First-principles data

Calculations on a surface O atom (bonded to 3 La, and to Mo of the adsorbate; 0.7 Å below the adsorbate-free surface's top heavy atom) beside the adsorbed product of the step O-H* + MoO2Cl2 → O-MoO2Cl* + HCl on hydroxylated hexagonal La2O3(0001), with 10.0 OH per nm² (coverage 0.83 per nm²) with r²SCAN+rVV10 (remark: one of several forms of this termination; the surface is metastable, as it has a lower form; the product may have lower forms) yield a smallest bonded O–La distance of 2.54 Å, a longest O–La bond of 2.92 Å and a length of the O-Mo bond to the adsorbed species of 1.82 Å.